Calculated properties

Nb2Se3Te (P3m1) was studied in PBE+D3(BJ), where its volume equals 22.3 Å³/atom. wurtzite AlP was studied in PBEsol, where its transverse speed of sound in a polycrystal equals 4.330 km/s and its elastic Debye temperature equals 525.3 K. As measured, AlP (F-43m) has a Debye temperature of 687 K (300 K).